Calculated properties

Crystal; Symmetry; System; Theory; Result
ScPS4; P-1; at 300 K; r2SCAN+rVV10; "median speed (heat carriers along the worst direction) 1.5 km/s; median lifetime (heat carriers along the worst direction) 24 ps"
ScH2Br; R-3m; at 300 K; r2SCAN+rVV10; "median speed (heat carriers along the worst direction) 1.9 km/s; median lifetime (heat carriers along the worst direction) 49 ps"
Sm₃SbO₃; C2/m, monoclinic; calculated at 300 K; r2SCAN; "median speed (heat carriers along the worst direction) 1.4 km/s; median lifetime (heat carriers along the worst direction) 11 ps"
HfTiS₄; C2/m, monoclinic; calculated at 300 K; r2SCAN+rVV10; "median speed (heat carriers along the best direction) 2.8 km/s; median lifetime (heat carriers along the best direction) 9.6 ps"